r2SCAN+rVV10 gives AlGaAsP (space group Pmm2) (-1.2% biaxial strain in the (010) plane) a calculated lowest direct bandgap of 1.570 eV. LDA gives Ti2IrNiSi2 (space group Pmn2_1) (-3% biaxial strain in the (100) plane) a density of electronic states g(E) within roughly 0.4 eV on either side of the Fermi level of 0.660 states/eV per atom. PBE0@PBE predicts that ordered WS1.5Te0.5 (space group P3m1) (+1% uniaxial strain along [1-100]) has a calculated E_gap of 1.6 eV. Stillinger-Weber (force field) gives wurtzite mercury telluride (space group P6_3mc) (+1.2% biaxial strain in the (11-20) plane) a strain energy per atom of 1.867 meV/atom and an avg. in-plane stress (+ = tension) of 0.735 GPa.